Computed values

Compound, System, Method, Remark, Reaction energy for separately adsorbed reactants and products [eV]
HCOOH(a) → HCOO(a) + H(a) on Ru(0001) precovered with 0.6 p-cymene/nm², "1.59 nm² cell, cymene: p-cymene", r2SCAN+rVV10//rev-vdW-DF2, not checked against measurements, -1.23